Computed values

compound & system & functional & remark & result \\
\hline
pair of neutral Cd and Re atoms in vacuum & lowest electronic state found & scalar-relativistic r2SCAN & - & highest occupied orbital energy (1.5 Å apart) -4.20 eV; highest occupied orbital energy (1.6 Å apart) -4.17 eV; highest occupied orbital energy (1.8 Å apart) -3.98 eV; highest occupied orbital energy (2 Å apart) -4.13 eV; highest occupied orbital energy (2.2 Å apart) -3.90 eV; highest occupied orbital energy (2.4 Å apart) -3.67 eV \\
an O vacancy in amorphous In-Ga-Zn oxide (In:Ga:Zn = 1:2:1) & 171-atom sample no. 2 & HSE06 (relaxed in HSE06) & a learned potential made the glass; not checked against measurements; the RPA puts such levels lower in energy; corrected for the glass's own relaxation & transition level below conduction band (+2/0, between each charge's most stable site) -0.17 eV \\
the gas-phase dissociative electron attachment e⁻ + c-C4H6F2 → C4H6F (SMILES F[C]1CCC1) + F⁻ & parent molecule: 1,1-difluorocyclobutane & ωB97M-V//ωB97X-D3(BJ) & not checked against measurements & thermochemical threshold energy at 0 K 1.94 eV \\
H-terminated Si(100)-(2×1) with one H per dimer atom & reaction Si-H* + Si(nPr)Cl3 → Si-Si(nPr)Cl2* + HCl (ligand exchange on a hydrogen-ended surface), 1.18 nm² cell & transition-state theory on rev-vdW-DF2//r2SCAN+rVV10 & not checked against measurements; another reaction may be faster & log10 of the rate constant of crossing the barrier in s⁻¹ (from the adsorbed state, 300 °C) -2.1; log10 of the rate constant of crossing the barrier in s⁻¹ (from the adsorbed state, 400 °C) 0.1 \\